Simulation summary

crystal; system; functional; remark; result
amorphous In-Ga-O with In:Ga = 1:1; "In atom (bonded to 6 O; 2.34 Å from the defect) at an O vacancy (charge 0; the missing O was bonded to 1 In and 2 Ga; nearest metals Ga at 1.5 Å, Ga at 1.7 Å, In at 2.3 Å, In at 3.5 Å and In at 3.6 Å)"; HSE06 on r2SCAN geometries; "such values missed their lab check, which had only other elements; a learned potential made the glass"; quadrupole coupling C_Q of ¹¹⁵In 347 MHz
N at the fcc Cu Σ17(410)[001] symmetric tilt grain boundary; 1 solute atom per 0.79 nm²; r2SCAN; only its sign was checked against measurements; "Rice-Wang change in the work of separation per solute atom (negative if embrittling) (solute at its most stable site on either fracture surface) -0.45 eV; change in the work of separation per area (solute at its most stable site on either fracture surface) -0.09 J/m²"
Hf0.75Zr0.25O2 (polar orthorhombic Pca2₁) doped with Ca on 3.12% of the cation sublattice and charge-balanced by vacancies on 1.56% of O sites; zero external stress, one Hf23Zr8CaO63 SQS supercell, one domain, index 1 for the long axis and 3 for the polar axis, pointing along P relative to fluorite; HSE06; not checked against measurements; "elastic constant C11 361 GPa; elastic constant C22 401 GPa; elastic constant C33 400 GPa; elastic constant C23 130 GPa; elastic constant C13 107 GPa; elastic constant C12 140 GPa"
amorphous In-Zn-O with In:Zn = 2:1; "O atom (neighbours Zn at 2.04 Å (which has 4 O), In at 2.07 Å (5 O), In at 2.11 Å (5 O), Zn at 2.15 Å (4 O); 3.03 Å from the defect) at interstitial H (charge -1; as H on metal; nearest metals Zn at 1.6 Å, Zn at 2.4 Å, In at 2.7 Å, In at 3.3 Å and In at 3.4 Å)"; r2SCAN ΔSCF; "not checked against measurements; a learned potential made the glass; usually not the lowest form at this charge; without the cell's charged background, about 0.2 eV higher per unit of positive charge"; core-level O 1s binding-energy shift (relative to its element's mean in the defect-free film) 0.41 eV